With harmonic transition-state theory on RPBE//rev-vdW-DF2, we obtain for the reaction HfCl4* + SiH3* → HfCl3* + SiH3Cl* on Si-terminated HfSi(210) (axes b < c < a) a log10 of the forward rate constant in s⁻¹ (200 °C, per site at unit coverages) of 1.8, a log10 of the forward rate constant in s⁻¹ (300 °C, per site at unit coverages) of 3.8, a log10 of the forward rate constant in s⁻¹ (400 °C, per site at unit coverages) of 5.2 and a log10 of the backward rate constant in s⁻¹ (300 °C, per site at unit coverages) of 6.0.
With harmonic transition-state theory on rev-vdW-DF2, we obtain for the reaction CH3CH2CHC* → CH3CHCHC* + H* on Al-terminated Ni2Al3(10-11) (remark: this method missed its lab check on barriers) a log10 of the forward rate constant in s⁻¹ (200 °C) of 3.6, a log10 of the forward rate constant in s⁻¹ (300 °C) of 5.3, a log10 of the forward rate constant in s⁻¹ (400 °C) of 6.4 and a log10 of the backward rate constant in s⁻¹ (300 °C, per site at unit coverages) of 3.7.
Calculations on Ir(100): cyclo[CH2CH2CH2CH2CHCH]* → cyclo[CH2CH2CH2CHCHCH]* + H* with harmonic transition-state theory on rev-vdW-DF2 (remark: this method missed its lab check on barriers) yield a log10 of the forward rate constant in s⁻¹ (200 °C) of 11.0, a log10 of the forward rate constant in s⁻¹ (300 °C) of 11.3, a log10 of the forward rate constant in s⁻¹ (400 °C) of 11.5, a log10 of the backward rate constant in s⁻¹ (300 °C, per site at unit coverages) of 5.6 and a log10 of the reaction probability per collision from the gas (300 °C) of 0.0.
With harmonic transition-state theory on rev-vdW-DF2, we obtain for the reaction Ru(C2H5)Cp(CO)2* → Ru(C2H5)(CO)2* + (Cp)* on Ru(10-11) (remark: this method missed its lab check on barriers; DFT didn't follow the whole path) a log10 of the forward rate constant in s⁻¹ (200 °C) of 10.7, a log10 of the forward rate constant in s⁻¹ (300 °C) of 11.2, a log10 of the forward rate constant in s⁻¹ (400 °C) of 11.4, a log10 of the backward rate constant in s⁻¹ (300 °C, per site at unit coverages) of -3.3 and a log10 of the reaction probability per collision from the gas (300 °C) of 0.0.
With harmonic transition-state theory on r2SCAN+rVV10//rev-vdW-DF2, we obtain for the reaction WF6* + H* → WF5* + HF* on Si-terminated tetragonal WSi2(112) precovered with 7.2 H per nm² (lateral cell area: 1.24 nm²) (remark: the same calculation in rev-vdW-DF2 missed its lab check on clean surfaces' barriers; the layer rearranges into a higher form than its reference, and a lower one may exist; only an estimate, as no saddle converged; may be too fast, as any rise to the separated fragments isn't counted) a log10 of the forward rate constant in s⁻¹ (200 °C, per site at unit coverages) of -15.2, a log10 of the forward rate constant in s⁻¹ (300 °C, per site at unit coverages) of -9.9 and a log10 of the forward rate constant in s⁻¹ (400 °C, per site at unit coverages) of -6.1.
With harmonic transition-state theory on rev-vdW-DF2, we obtain for the reaction Ru(Me-amd)2(CO)2* → Ru(Me-amd)2(CO)* + CO* on Al-terminated RuAl(100) precovered with 2.5 CH3 per nm² (1.61 nm² cell, Me-amd: N,N'-dimethylacetamidinate) (remark: this method missed its lab check on clean surfaces' barriers; the barrier may be far too high, as the path may not begin at the reactant's lowest pose; the saddle has no imaginary mode on a rigid slab; DFT didn't follow the whole path; may be too fast, as any rise to the separated fragments isn't counted) a log10 of the forward rate constant in s⁻¹ (200 °C) of 0.4, a log10 of the forward rate constant in s⁻¹ (300 °C) of 2.6 and a log10 of the forward rate constant in s⁻¹ (400 °C) of 4.1.
Calculations on Al(hfac)(CH3)* → Al(CH3)* + hfac* on the (100) surface of rhodium (hfac: hexafluoroacetylacetonate) with harmonic transition-state theory on optB88-vdW//rev-vdW-DF2 (remark: the same calculation in rev-vdW-DF2 missed its lab check on barriers) yield a log10 of the forward rate constant in s⁻¹ (200 °C) of 1.5, a log10 of the forward rate constant in s⁻¹ (300 °C) of 3.6, a log10 of the forward rate constant in s⁻¹ (400 °C) of 5.1 and a log10 of the backward rate constant in s⁻¹ (300 °C, per site at unit coverages) of 8.7.
Calculations on Ta(CH3)3Cl2(a) → Ta(CH3)3Cl(a) + Cl(a) on Al-terminated Al3Ta(110) predosed to a coverage of 17.2 H atoms/nm² (lateral cell area: 1.4 nm²) with harmonic transition-state theory on RPBE//rev-vdW-DF2 (remark: the surface itself rearranges; the layer rearranges into a higher form than its reference, and a lower one may exist; the barrier may be too high, as the path starts above the reactants' lowest state; the search may have missed a lower arrangement of the layer; may include a further rebuilding of the surface; may be too fast, as any rise to the separated fragments isn't counted; the reactant is unbound in this method, so this means little) yield a log10 of the forward rate constant in s⁻¹ (200 °C) of 3.2, a log10 of the forward rate constant in s⁻¹ (300 °C) of 4.9 and a log10 of the forward rate constant in s⁻¹ (400 °C) of 6.2.
With harmonic transition-state theory on RPBE//rev-vdW-DF2, we obtain for SiI2CH3(ads) → SiICH3(ads) + I(ads) on tetragonal MoSi2(110) (Mo/Si termination) (remark: further bonds break past the saddle) a log10 of the forward rate constant in s⁻¹ (200 °C) of 11.5, a log10 of the forward rate constant in s⁻¹ (300 °C) of 11.7, a log10 of the forward rate constant in s⁻¹ (400 °C) of 11.8 and a log10 of the backward rate constant in s⁻¹ (300 °C, per site at unit coverages) of 12.4.
Calculations on the reaction Pt(CH3)2(CO)* → Pt(CH3)2* + CO* on Pt(111) with harmonic transition-state theory on optB88-vdW//rev-vdW-DF2 (remark: the same calculation in rev-vdW-DF2 missed its lab check on barriers) yield a log10 of the forward rate constant in s⁻¹ (200 °C) of 10.1, a log10 of the forward rate constant in s⁻¹ (300 °C) of 10.5, a log10 of the forward rate constant in s⁻¹ (400 °C) of 10.9 and a log10 of the backward rate constant in s⁻¹ (300 °C, per site at unit coverages) of 7.9.
With harmonic transition-state theory on r2SCAN+rVV10//rev-vdW-DF2, we obtain for the surface reaction MoOCl4_ads → MoCl4_ads + O_ads on Mo(321) with 7.2 × 10¹⁴ cm⁻² of preadsorbed CH3 (lateral cell area: 1.11 nm²) (remark: the same calculation in rev-vdW-DF2 missed its lab check on clean surfaces' barriers; the layer rearranges into a higher form than its reference, and a lower one may exist; the barrier may be too high, as the path starts above the reactants' lowest state; the search may have missed a lower arrangement of the layer; may be too fast, as any rise to the separated fragments isn't counted) a log10 of the forward rate constant in s⁻¹ (200 °C) of -3.4, a log10 of the forward rate constant in s⁻¹ (300 °C) of -0.4 and a log10 of the forward rate constant in s⁻¹ (400 °C) of 1.8.
With harmonic transition-state theory on optB88-vdW//rev-vdW-DF2, we obtain for loss of one I from adsorbed SiIOC(CH3)(CHC(CH3)(O)) to adsorbed SiOC(CH3)(CHC(CH3)(O)) plus adsorbed I on Sc/Si-terminated ScSi(010) in the c < a < b setting (remark: the same calculation in rev-vdW-DF2 missed its lab check on barriers) a log10 of the forward rate constant in s⁻¹ (200 °C) of 11.8, a log10 of the forward rate constant in s⁻¹ (300 °C) of 11.9, a log10 of the forward rate constant in s⁻¹ (400 °C) of 11.9 and a log10 of the backward rate constant in s⁻¹ (300 °C, per site at unit coverages) of 3.8.
Calculations on SiH4* → SiH3* + H* on Si-terminated C54-TiSi2(111) with 15.4 F/nm² preadsorbed (lateral cell area: 1.36 nm²) with harmonic transition-state theory on rev-vdW-DF2 (remark: this method missed its lab check on clean surfaces' barriers; the surface itself rearranges; the layer rearranges into a lower form than its reference; the layer has a lower arrangement that the search missed; counts from the reactant's rearranged layer; may include a further rebuilding of the surface; the barrier may be too low, as DFT didn't follow the whole path) yield a log10 of the forward rate constant in s⁻¹ (200 °C) of -3.0, a log10 of the forward rate constant in s⁻¹ (300 °C) of -0.5 and a log10 of the forward rate constant in s⁻¹ (400 °C) of 1.2.
With harmonic transition-state theory on r2SCAN+rVV10//rev-vdW-DF2, we obtain for the CuCl* dissociation step to Cu* + Cl* on θ-phase CuAl2(001), Al termination, 6.2 C2H5 per nm² precoverage (lateral cell area: 1.46 nm²) (remark: the same calculation in rev-vdW-DF2 missed its lab check on clean surfaces' barriers; the surface itself rearranges; the layer has a lower arrangement that the search missed) a log10 of the forward rate constant in s⁻¹ (200 °C) of 7.0, a log10 of the forward rate constant in s⁻¹ (300 °C) of 8.0 and a log10 of the forward rate constant in s⁻¹ (400 °C) of 8.7.
With harmonic transition-state theory on r2SCAN+rVV10//rev-vdW-DF2, we obtain for SiHCl3* → SiCl3* + H* on Si-terminated NiSi2(111) with 15.6 Si/nm² preadsorbed (lateral cell area: 1.15 nm²) (remark: the same calculation in rev-vdW-DF2 missed its lab check on clean surfaces' barriers; may be too fast, as any rise to the separated fragments isn't counted) a log10 of the forward rate constant in s⁻¹ (200 °C) of 4.6, a log10 of the forward rate constant in s⁻¹ (300 °C) of 5.9, a log10 of the forward rate constant in s⁻¹ (400 °C) of 6.8 and a log10 of the reaction probability per collision from the gas (300 °C) of -7.2.
With harmonic transition-state theory on r2SCAN+rVV10//rev-vdW-DF2, we obtain for the reaction CuH* + H* → Cu* + H2* on Al/Cu-terminated η2-CuAl(001) (axes b < c < a) (remark: the same calculation in rev-vdW-DF2 missed its lab check on barriers; the saddle is only one stage's, and another may be higher; a lower minimum lies just before the saddle; DFT didn't follow the whole path) a log10 of the forward rate constant in s⁻¹ (200 °C, per site at unit coverages) of 4.1, a log10 of the forward rate constant in s⁻¹ (300 °C, per site at unit coverages) of 6.3 and a log10 of the forward rate constant in s⁻¹ (400 °C, per site at unit coverages) of 7.3.
With harmonic transition-state theory on r2SCAN+rVV10//rev-vdW-DF2, we obtain for the decomposition of SiHCl3* into SiCl3* and H* over Ni/Si-terminated NiSi(010) (lattice constants ordered b < a < c) (remark: the same calculation in rev-vdW-DF2 missed its lab check on barriers) a log10 of the forward rate constant in s⁻¹ (200 °C) of 12.4, a log10 of the forward rate constant in s⁻¹ (300 °C) of 12.4, a log10 of the forward rate constant in s⁻¹ (400 °C) of 12.4, a log10 of the backward rate constant in s⁻¹ (300 °C, per site at unit coverages) of 6.9 and a log10 of the reaction probability per collision from the gas (300 °C) of 0.0.
Calculations on the reaction Co(CH3CH(CH2)CH3)(tmeda)Cl* + H* → Co(tmeda)Cl* + CH3CH(CH3)CH3* on Al/Co-terminated CoAl(110) (tmeda: tetramethylethylenediamine) with harmonic transition-state theory on rev-vdW-DF2 (remark: this method missed its lab check on barriers; a bond is so stretched that an adsorbate may be little more than its pieces; the program warned about an electronic state; the barrier may be far too high, as the path may not begin at the reactant's lowest pose; the path may not begin at the reactant's pose) yield a log10 of the forward rate constant in s⁻¹ (200 °C, per site at unit coverages) of 1.8, a log10 of the forward rate constant in s⁻¹ (300 °C, per site at unit coverages) of 3.8 and a log10 of the forward rate constant in s⁻¹ (400 °C, per site at unit coverages) of 5.2.
With harmonic transition-state theory on r2SCAN+rVV10//rev-vdW-DF2, we obtain for Hf(NH2)F4* → Hf(NH2)F3* + F* on Hf/N-terminated HfN(100) (remark: the same calculation in rev-vdW-DF2 missed its lab check on barriers) a log10 of the forward rate constant in s⁻¹ (200 °C) of -2.6, a log10 of the forward rate constant in s⁻¹ (300 °C) of 0.1, a log10 of the forward rate constant in s⁻¹ (400 °C) of 2.0 and a log10 of the backward rate constant in s⁻¹ (300 °C, per site at unit coverages) of 4.8.
Calculations on the reaction cyclo[C(CHCH2)CHCHCHCH]* → cyclo[C(CCH2)CHCHCHCH]* + H* on Ru/Si-terminated CsCl-type RuSi(110) precovered with 14.4 Si per nm² (lateral cell area: 0.97 nm²) with harmonic transition-state theory on r2SCAN+rVV10//rev-vdW-DF2 (remark: the same calculation in rev-vdW-DF2 missed its lab check on clean surfaces' barriers; the surface itself rearranges; the layer rearranges into a higher form than its reference, and a lower one may exist; the barrier may be too high, as the path starts above the reactants' lowest state) yield a log10 of the forward rate constant in s⁻¹ (200 °C) of -2.4, a log10 of the forward rate constant in s⁻¹ (300 °C) of 0.4 and a log10 of the forward rate constant in s⁻¹ (400 °C) of 2.4.
Calculations on the reaction CH3C(CH2)NH2* → CH2C(CH2)NH2* + H* on Al-terminated NiAl(100) with harmonic transition-state theory on RPBE//rev-vdW-DF2 (remark: a much lower path may exist) yield a log10 of the forward rate constant in s⁻¹ (200 °C) of 1.0, a log10 of the forward rate constant in s⁻¹ (300 °C) of 3.2, a log10 of the forward rate constant in s⁻¹ (400 °C) of 4.7, a log10 of the backward rate constant in s⁻¹ (300 °C, per site at unit coverages) of 2.5 and a log10 of the reaction probability per collision from the gas (300 °C) of -2.1.
Calculations on CCHCHCHC(ads) → CHCHC(ads) + CHC(ads) on Al-terminated ZrAl3-type ZrAl3(110) with harmonic transition-state theory on optB88-vdW//rev-vdW-DF2 (remark: the same calculation in rev-vdW-DF2 missed its lab check on barriers) yield a log10 of the forward rate constant in s⁻¹ (200 °C) of 0.4, a log10 of the forward rate constant in s⁻¹ (300 °C) of 2.6, a log10 of the forward rate constant in s⁻¹ (400 °C) of 4.1 and a log10 of the backward rate constant in s⁻¹ (300 °C, per site at unit coverages) of 5.2.
With harmonic transition-state theory on RPBE//rev-vdW-DF2, we obtain for the reaction HCl* + O* → OH* + Cl* on Si-terminated ZrSi2(021) (axes c < a < b) a log10 of the forward rate constant in s⁻¹ (200 °C, per site at unit coverages) of 11.8, a log10 of the forward rate constant in s⁻¹ (300 °C, per site at unit coverages) of 11.8, a log10 of the forward rate constant in s⁻¹ (400 °C, per site at unit coverages) of 11.8 and a log10 of the backward rate constant in s⁻¹ (300 °C, per site at unit coverages) of 1.3.
Calculations on the reaction PF* → F* + P* on Si-terminated Mo5Si3(110) with harmonic transition-state theory on RPBE//rev-vdW-DF2 yield a log10 of the forward rate constant in s⁻¹ (200 °C) of 9.6, a log10 of the forward rate constant in s⁻¹ (300 °C) of 10.1, a log10 of the forward rate constant in s⁻¹ (400 °C) of 10.4 and a log10 of the backward rate constant in s⁻¹ (300 °C, per site at unit coverages) of 1.1.